Simulation summary

LAK on r2SCAN geometries run on low-density amorphous InGaZnO4 (5.24 g/cm³), O atom (bonded to 1 In, 1 Ga and 1 Zn; 3.10 Å from the defect) at an O vacancy (charge 0; the missing O was bonded to 2 In and 1 Ga; nearest metals In at 2.4 Å, In at 2.5 Å, Ga at 3.1 Å, Ga at 3.4 Å and In at 3.5 Å) (remark: such values missed their lab check; a learned potential made the glass) finished: ¹⁷O QCC (C_Q) = 5.01 MHz
HSE06 on r2SCAN geometries run on amorphous oxide with a metal composition of In:Ga:Zn = 1:2:1, O atom (bonded to 1 In and 2 Ga; 2.78 Å from the defect) at an O vacancy (charge 0; the missing O was bonded to 1 In, 2 Ga and 1 Zn; nearest metals Ga at 1.6 Å, In at 1.7 Å, Ga at 2.5 Å, Zn at 2.6 Å and In at 3.8 Å) (remark: such values missed their lab check; a learned potential made the glass) finished: ¹⁷O QCC (C_Q) = 5.27 MHz